## Cs2AgRhF6 in Fm-3m
DFT (PBEsol) results
remark: without LO-TO splitting
highest Γ-point phonon frequency: 477 cm^-1